Formula, Symmetry, System, Method, Remark, Result
As-terminated In₀.₅Ga₀.₅As(001) capped with Al₂O₃, -, "As atom (bonded to 1 As at 2.47 Å, 1 Ga at 2.51 Å and 2 In at 2.65 to 2.68 Å; bonded to the added As; 6.8 Å into the In0.5Ga0.5As from the interface) at As on Ga's site with added H (charge +1; 8.8 Å into the In0.5Ga0.5As from the interface) in a stack", HSE06 ΔSCF, atoms' shifts narrowly missed their lab check; one small model of the interface; the alloy is an ordered stand-in, core-level As 3d binding-energy shift (relative to the same atom without the defect) 0.64 eV
zinc-blende AlAs, F4̄3m, "H in an interstitial position paired with substitutional C on the As site, charge -2, atom: As with 4 Al at 2.44 to 2.74 Å, 3.8 Å from the defect", PBEsol ΔSCF on r²SCAN geometries, such values missed their lab check; one k-point can split like atoms by about 0.3 eV, core-level As 3d binding-energy shift (relative to the perfect crystal) -0.83 eV
As-terminated GaAs(001) capped with Al₂O₃, -, "As atom (bonded to 1 As at 2.48 Å, 2 Ga at 2.49 to 2.57 Å and 1 Al at 2.72 Å; 2.5 Å from the defect's centre; 0.9 Å into the GaAs from the interface) at an As dangling bond (backed by two Ga and one Al) (charge +1; 1.0 Å into the GaAs from the interface) in a stack", HSE06 ΔSCF, atoms' shifts narrowly missed their lab check; one small model of the interface, core-level As 3d binding-energy shift (relative to the same atom without the defect) 1.32 eV
zinc-blende GaAs, F-43m, "Mg on Ga's site next to a vacancy of Ga, charge -2, atom: As with 3 Ga at 2.41 to 2.43 Å, 2.3 Å from the defect", r²SCAN ΔSCF, such values missed their lab check; one k-point can split like atoms by about 0.3 eV, core-level As 3d binding-energy shift (relative to the perfect crystal) -1.18 eV; initial-state part of the As 3d shift (relative to the perfect crystal) -1.16 eV; final-state (screening) part of the As 3d shift (relative to the perfect crystal) -0.02 eV